Compound & Space group & System & Theory & Result \\
\hline
Cd2CuS4Zn & #121 & - & r2SCAN & modulus of elasticity in shear 18 GPa; Young's modulus E 50 GPa \\
LiN5Ta3Ti & #5 & - & r2SCAN & bulk modulus K 282 GPa \\
CuAu-ordered AgInS2 & - & (001) slab & r2SCAN+rVV10 & E_vac − E_VBM 5.5 eV \\
W(AsO3)(AsO4) & C2 & - & r2SCANh & E_form -1.6 eV per atom \\
In2LiPd & #225 & (210) slab & r2SCAN+rVV10 & work function Φ 3.7 eV \\
CdK2S4Th & #10 & - & r2SCAN & ρ_calc 4.30 g/cc; decomposition energy ΔEd (compound minus competing phases) 50 meV/atom; energy of cohesion 4.21 eV per atom \\
Ba4GeSe2 & I-42d & - & HSE06 & calculated minimum direct energy gap 1.07 eV; calculated Eg (with SOC) 1.03 eV \\
Ni6VO8 & Fm-3m & - & r2SCAN+U & ρ_calc 6.05 g/cc; decomposition energy ΔEd (compound minus competing phases) 48 meV/atom \\
Ni3Sn-type Al3La & - & (10-11) slab & r2SCAN & work function Φ 3.9 eV \\
Mg2Rh2Zr & #139 & - & r2SCAN & calculated band-gap energy 0.0 eV \\
HfNiGe & Pnma & (210) surface, no spin & r2SCAN & specific surface energy 1.9 J m-2 \\
BiNiSr2 & #62 & - & PBEsol & modulus of elasticity in shear 20 GPa; Young's modulus E 51 GPa \\
NaO6SbSr3 & #167 & (01-12) slab & r2SCAN & specific surface energy 1.1 J m-2 \\
CsNbTe3 & #20 & - & r2SCAN+rVV10 & modulus of elasticity in shear 11 GPa; Young's modulus E 29 GPa \\
Pt5TaZn & #123 & - & PBEsol & ρ_calc 18.49 g/cc; decomposition energy ΔEd (compound minus competing phases) 74 meV/atom; electronic density of states at the Fermi level N(EF) 0.37 per eV per atom \\
AlPt8 & #139 & - & r2SCAN & ρ_calc 19.50 g/cc; decomposition energy ΔEd (compound minus competing phases) -13 meV/atom; energy of cohesion 5.77 eV per atom; electronic density of states at the Fermi level N(EF) 0.96 per eV per atom \\